CsKSnCl6 (F-43m, no. 216), -1.6% strain applied along the [001] axis by WC -> CBM effective mass 0.60 m_e